Crystal	Symmetry	Functional	DOS within ~0.4 eV of EF [states/eV per atom]	Electron spin polarization in an energy window around EF [%]	Highest spin magnetic moment among all atomic sites [μB]
TiVO4	Cmmm	DFT (PBEsol)	0.432	86.33	0.917